{"compound": "TiNbZn2", "space_group": "P4/mmm, no. 123", "system": "+1% uniaxial strain along [100]", "method": "r²SCAN", "volume [A^3/atom]": 15.5}